GeS2 in No. 122; DD-r²SCANH with spin-orbit coupling; excess of the least direct gap over the band gap by DD-r2SCANH 0.19 eV
TiTe3 in No. 11; vdW-DF3-opt2; net magnetic moment 0.00 μB/atom